Computed values

ferroelectric orthorhombic HfO2, La–Al complex (La_Hf–Al_Hf) | DFT-HSE06 (remark: the host may rearrange around Al_Hf–La_Hf(0)) | metastable acceptor ionization energy (0/1-) 1.86 eV | metastable (0/1-) defect level below the bottom of the conduction band 4.23 eV